compound	case	theory	remark	highest Γ-point phonon frequency [cm-1]
L12 Ir3Ti	under biaxial strain of +1% in the (001) plane	r²SCAN	without LO-TO splitting	206